* GaInSrF₆ (No. 149): r2SCAN electric field gradient Vzz at F 8.56 ×10²¹ V/m², F-site field-gradient asymmetry parameter 0.24
* C₁₈H₁₅BrF₃NO (No. 1): r2SCAN+rVV10 electric field gradient Vzz at O -14.8 ×10²¹ V/m², O-site field-gradient asymmetry parameter 0.32, O quadrupolar coupling magnitude 9.16 MHz, highest O NQR frequency 2.70 MHz, electric field gradient Vzz at N -6.99 ×10²¹ V/m², N-site field-gradient asymmetry parameter 0.37
* Fe5Si (Cmmm): r2SCAN electric field gradient Vzz at Si 1.37 ×10²¹ V/m², Si-site field-gradient asymmetry parameter 0.11
* AlRu₅Mo₂B₂ (No. 127): r2SCAN electric field gradient Vzz at Mo -7.23 ×10²¹ V/m², Mo-site field-gradient asymmetry parameter 0.89, Mo quadrupolar coupling magnitude 3.85 MHz, highest Mo NQR frequency 1.04 MHz, electric field gradient Vzz at Al 0.35 ×10²¹ V/m², Al-site field-gradient asymmetry parameter 0.00